Computed values

| Compound | Space group | Case | Functional | Bader charge of Hf (ground state) [e] | Change in the Bader charge of Hf (from the perfect crystal) [e] |
|---|---|---|---|---|---|
| monoclinic HfO2 | P21/c | Ba on Hf's site, charge -2, atom: Hf with 7 O at 2.01 to 2.36 Å, 3.4 Å from the defect | r²SCAN | 2.61 | -0.04 |